{"formula": "Ge solute at the Σ11 (332)/[1-10] symmetrical tilt grain boundary of bcc Mo", "case": "solute on the Mo site 1.9 Å away from the interface plane, boundary area of 0.93 nm² per solute atom", "xc": "DFT (r2SCAN)", "remark": "this method missed its lab check", "segregation energy from a substitutional site in bulk Mo (negative if bound) [eV]": -0.57}